PBEsol ΔSCF on r2SCAN geometries run on 4H-SiC (space group P63mc), Cl on C's site next to interstitial O, 4H polytype, charge +1, on the C site with 4 Si at 1.89 Å, atom: Cl with 2 Si at 2.04 to 2.10 Å and 1 O at 2.23 Å, part of the defect (remark: such values missed their lab check, which had only other elements) finished: Cl 2p core-level binding energy shift relative to substitutional Cl on the C site in charge state +3 = -2.44 eV